Simulation summary

| crystal | functional | result |
|---|---|---|
| O/Ir(111) after exposure to 100 L of O2 at 300 K | PET-MAD (a learned potential) | differential adsorption energy of atomic oxygen at the coverage reached -2.13 eV; mean adsorption energy of oxygen -2.44 eV |
| As substituting for Si in atomic layer 1 of the interface between amorphous Pt0.50Si0.50 and Si (site 1, coordinated by 2 Pt and 2 Si, sample 2) | PET-MAD (a learned potential, unrelaxed) | segregation energy relative to the bulk -0.159 eV |
| Σ = 5 (310) coincidence-site-lattice boundary in Cu with S occupying interstitial void 1 in a 2-fold cell | r2SCAN (CP2K, on a learned potential's structure) | specific resistance 0.4475 fΩ m² |
| Sb substituting for Si in atomic layer 1 of the interface between amorphous Ni0.50Si0.50 and Si (site 2, coordinated by 1 Ni and 3 Si, sample 3) | PET-MAD (a learned potential, unrelaxed) | segregation energy relative to the bulk -0.536 eV |